DFT results

[DFT-r2SCAN] U3TaN4 (I4/mmm): ρ = 14.71 g/cm^3, energy relative to competing phases = 107 meV per atom, crystal binding energy relative to isolated atoms = 6.83 eV atom⁻¹, DOS at the Fermi level = 1.04 per eV per atom
[DFT-r2SCAN] zinc tungstate (F-43m): ρ = 3.37 g/cm^3, crystal binding energy relative to isolated atoms = 5.53 eV atom⁻¹ [measured: ZnWO4 (P2/c): density 7.87 g/cm³]